Calculated properties

compound & space group & system & method & calculated band gap [eV] & measured \\
\hline
InSb-IV & Cmcm & +2.4% uniaxial strain along [001], other dimensions held & DFT-HSE06 & 0.00 & unstrained InSb (cubic, F-43m): band gap 0.18 eV (300 K) \\
Sc2AlSi2 & Immm & - & WC & 0.00 & - \\